DFT results

- KFe2Ge3O8(OH)3 [P63/m]: r²SCAN+U B0 133 GPa